| formula | space group | case | theory | average outward breathing displacement of the defect's nearest neighbours [Å] | maximum host-atom displacement Δr_max [Å] |
|---|---|---|---|---|---|
| In₂Al₂N₃P | #6 | In_P⁰, 32-site supercell | r²SCAN | -0.030 | 1.111 |